Simulation summary

Pd8AuSn6 in R-3, (11-20) surface, 7.8 Å thick by r²SCAN (remark: doubtful: it includes the strain energy of another functional's geometry) -> surface energy σ 1.13 J m-2